Simulation summary

With r2SCAN+SOC, we obtain for the point defect Na_Sr (20-fold site) in Sr₃Pd₇In₂ (space group R-3m, no. 166) (1 in every 12 substituted) (remark: doubtful: it includes the strain energy of another functional's geometry) an energy of substitution of 0.70 eV.

With DFT (PBEsol), we obtain for the point defect P_N in barium hydride nitride (space group R3m, no. 160) (1 in every 7 substituted) an energy of substitution of -0.19 eV.